Computed values

Mg-Cu-Zn-Ga compound MgCu4Zn2Ga (space group P4/mmm, No. 123) / GGA-PBEsol / calculated VBM–CBM gap 0.00 eV
Sc-Pd-Ni-Cu compound Sc4PdNi2Cu (space group R-3m, No. 166) / HSE / mean density of states in a window of roughly ±0.2 eV centred on EF 0.474 states/eV per atom
Cs2RbRhF6 (cesium rubidium rhodium fluoride) (space group R-3, No. 148), +1.5% shear, axes [11-20] and [0001] / r²SCAN (remark: doubtful: this method may have relaxed the cell to another structure than the given one) / lowest ω_opt(Γ) (< 0 if imaginary) 24.06 cm-1 / average high-frequency dielectric constant 2.410
KNaAg2C4N4 (space group P2/m, No. 10), under 6 GPa pressure / GGA-PBEsol (remark: without LO-TO splitting) / ω_max(Γ) 2180 cm-1
Al3GaPAsSb2 (space group Amm2, No. 38) / r²SCAN+D4 / electron band mass 0.14 m₀
MgVGe (magnesium vanadium germanide) (space group P4/nmm, No. 129), under 6 GPa pressure / HSE / calculated VBM–CBM gap 0.00 eV
GeSe2 (space group P63mc), on the lattice of SnSe2 / r²SCAN+rVV10 / mean density of states in a window of roughly ±0.2 eV centred on EF 0.197 states/eV per atom
CdAlSbSe (space group R3m, No. 160) / GGA-PBEsol / lowest ω_opt(Γ) (< 0 if imaginary) 40.99 cm-1
Zn-Co-In compound ZnCo2In (space group P4/mmm, No. 123) / SevenNet-0 (machine-learned potential) (remark: doubtful: it relaxed to a cell whose proportions differ from the given one's by over 8%) / heat of formation 0.11 eV per atom
CsGaAsH (space group P3m1) / GGA-PBEsol / ω_max(Γ) of the simulation cell 1616 cm-1
YScO3 (yttrium scandium oxide) (space group Imma, No. 74), under 15 GPa pressure / r²SCAN+D3(BJ)-ATM / mean atomic volume 11.5 Å³ per atom
Sr5AsP7 (space group Cm) / r²SCAN / heat of formation -1.06 eV per atom
ordered Sc0.625Ga0.375N (space group Pmmm, No. 47) / PET-OMAD-S (machine-learned potential) / lowest ω_opt(Γ) (< 0 if imaginary) 88.50 cm-1
Ba2TcH7 (barium technetium hydride) (space group Cm, No. 8) / B1WC / calculated VBM–CBM gap 2.68 eV
Ag2CdGeSe2S2 (space group P1, No. 1) / GGA-PBEsol / lowest ω_opt(Γ) (< 0 if imaginary) 23.11 cm-1
MgSnTeO6 (space group P312) / PBEsol+D3(BJ)+U (remark: doubtful) / harmonic average of the effective mass of holes over crystal directions 3.297 m₀
Ta2Se (tantalum selenide) (space group P4/nmm, No. 129) / optB88-vdW / lowest ω_opt(Γ) (< 0 if imaginary) 41.61 cm-1
YBi3O2S4 (space group Cm, No. 8) / GGA-PBEsol / mean atomic volume 20.6 Å³ per atom
Ag2CdGeS4 (space group I-42m, No. 121), +2% [100] uniaxial strain / HSE / lowest ω_opt(Γ) (< 0 if imaginary) 41.60 cm-1
Co8Al3C (cobalt aluminum carbide) (space group P422, No. 89) / PET-OMat-S (machine-learned potential) / elastic constant C44 25.43 GPa / Poisson's ratio νH in the Hill approximation 0.409 / speed of sound (longitudinal, polycrystalline) 5.181 km/s / aggregate shear-wave velocity VS 2.036 km/s / elastic Debye temperature θD 305.4 K
ordered NiSn1.25Ge0.75 (space group P-43m, No. 215), +0.8% [001] uniaxial strain / r²SCAN (remark: without LO-TO splitting) / ω_max(Γ) 217 cm-1
Pb4Ir2Pt2C3N (space group Fmmm, No. 69) / PET-OMat-S (machine-learned potential) / heat of formation 0.65 eV per atom
RuWO5 (ruthenium tungsten oxide) (space group I4mm, No. 107) / LDA / mean density of states in a window of roughly ±0.2 eV centred on EF 0.714 states/eV per atom / maximum local spin moment 0.000 μ_B
CdAs2 (cadmium arsenide) (space group I4122, No. 98), -0.75% [110] uniaxial strain / LDA / mean atomic volume 24.0 Å³ per atom
Ba2SrAs2 (space group P-3m1) / vdW-DF2 / harmonic average of the effective mass of holes over crystal directions 0.358 m₀
Cu2CdSnS2Te2 (space group Fmm2), at 0.5 GPa / r²SCAN / mean atomic volume 25.2 Å³ per atom
Ta-Au compound TaAu2 (space group P6/mmm, No. 191) / PBEsol+SOC / mean density of states in a window of roughly ±0.2 eV centred on EF 0.319 states/eV per atom / average Fermi velocity 6.463 10⁵ m/s / Hill-averaged shear modulus GH 73.10 GPa / Hill Young's modulus EH 197.6 GPa / elastic constant C11 359.3 GPa / elastic constant C12 193.4 GPa
VNi2Sn (space group Fm-3m), on the lattice of NbNi2Sn / r²SCAN / mean density of states in a window of roughly ±0.2 eV centred on EF 1.037 states/eV per atom / average Fermi velocity 2.359 10⁵ m/s / degree of spin polarisation around EF 39.42 % / maximum local spin moment 1.977 μ_B
Hg2ZnSeTe2 (space group Imm2), at 1.5 GPa / mBJ / calculated VBM–CBM gap 0.51 eV
Ru3RhAl4 (space group Cmmm) / GGA-PBEsol / room-temperature resistivity 8.8 uOhm cm
In2AlAsSb2 (space group P3m1, No. 156) / PET-OMat-S (machine-learned potential) / mean atomic volume 32.0 Å³ per atom
CrB-type YSi (space group Cmcm, No. 63), -4.5% [010] uniaxial strain / r²SCAN / longest Y–neighbour distance in the first coordination sphere 3.074 Å / mean ε_trans 0.721 %